Simulation summary

compound & case & theory & remark & O K-edge XAS peak cross-section (1st of 2 peaks) [Mb] & oxygen K-edge photoabsorption cross section at peak 2 of 2 [Mb] \\
\hline
amorphous phase of In-Ga-Zn-O with 5:1:6 cation stoichiometry & O atom (of a hydroxyl; neighbours In at 2.15 Å (which has 5 O), In at 2.20 Å (6 O), Zn at 2.27 Å (5 O); H at 0.973 Å; 0.97 Å from the defect) at interstitial H (charge +1; as a hydroxyl; nearest metals Zn at 2.3 Å, In at 2.4 Å, In at 2.5 Å, Zn at 2.6 Å and In at 3.0 Å), broadening width 1 eV, energies corrected to reproduce the experimental peak in ZnO & LAK with a full core hole on r2SCAN geometries & not checked against measurements; a learned potential made the glass & 1.54 & 0.92 \\